First-principles data

Q: What does r2SCAN+rVV10 give for OH-terminated a-HfO₂ (6.7 OH/nm² before exposure) after taking up 0.8 HF/nm² (1.20 nm² cell) (remark: a rebuilt layer, which a real surface needn't reach; one patch of a glass that a learned potential made)?
A: The shift of the vacuum level from the unmodified surface (against the potential deep in the slab) is -0.16 eV.